Calculated properties

crystal & symmetry & case & method & result \\
\hline
Zn$_{2}$MgCdS$_{3}$Se & Pm, monoclinic & - & GGA-PBEsol & static dielectric constant 8.9 \\
InGaAl2N4 & I-42m, no. 121 & neutral indium-on-aluminum antisite defect, 40-site supercell & r²SCAN & calculated widest gap near the Fermi level 2.252 eV; calculated gap between filled and empty levels 2.252 eV \\